PBE run on GdGaO3 (space group C2/m) finished: a = 11.57 Å, b = 3.346 Å, cell length c = 7.118 Å, mass per unit volume = 6.838 g cm⁻³, mean distance to the closest neighbouring atom = 2.037 Å, ∠(a, c) of the conventional cell = 104.3 deg
MACE-MPA-0 (machine-learned potential) run on rhombohedral Nb2Ti3C2N3 (space group R3m), +2.25% biaxial strain in (0001), no Poisson relaxation finished: E_strained − E_unstrained = 20.84 meV per atom, average in-plane stress (tensile positive) = 13.49 GPa
LDA run on Sn3Si5 (space group R3m) finished: E_form = 0.13 eV/atom
PET-OMat-S (machine-learned potential) run on rhombohedral Zn5S3Se2 (space group R3m), +1.2% uniaxial deformation along [1-100] finished: E_strained − E_unstrained = 0.819 meV per atom, σ (uniaxial, tension positive) = 1.008 GPa
SevenNet-l3i5 (machine-learned potential) run on trigonal CdSiN2 (space group P3m1) finished: compression modulus = 138 GPa
PW91 run on orthorhombic V2Hf3N5 (space group Immm) (remark: doubtful: it includes the strain energy of another functional's geometry) finished: E_form = -1.46 eV/atom
PBE run on orthorhombic Ti2ZrN3 (space group Immm), (001) biaxial strain, ε = -2% finished: V/N = 10.2 Å3/atom
LDA run on rhombohedral Hg2SSe (space group R-3m) finished: mass per unit volume = 10.08 g cm⁻³, mean distance to the closest neighbouring atom = 2.746 Å, a = 3.904 Å, cell length c = 19.18 Å, ⟨d⟩ from the Hg site to its 6 NNs = 2.764 Å
PBEsol run on orthorhombic FeSeS (space group Pmn2_1), (100) biaxial strain, ε = -1.2% finished: a = 3.478 Å, b = 4.510 Å, cell length c = 5.463 Å, mass per unit volume = 6.468 g cm⁻³, mean distance to the closest neighbouring atom = 2.227 Å, shortest center-to-vertex distance in the S coordination polyhedron = 2.195 Å
r2SCAN run on Sn3Se4S2, two-dimensional (2D) nanosheet, in-plane uniaxial ε = +2%, ⊥ shortest lattice translation finished: electron effective mass = 0.35 m_0
MACE-MPA-0 (machine-learned potential) run on Sr2ZrPbO6 (space group P4/mmm) (remark: without LO-TO splitting) finished: highest phonon wavenumber at q = 0 (without LO–TO splitting) = 701 1/cm
SevenNet-l3i5 (machine-learned potential) run on La2ScO2 (space group I4/mmm) (remark: without LO-TO splitting) finished: highest phonon wavenumber at q = 0 (without LO–TO splitting) = 442 1/cm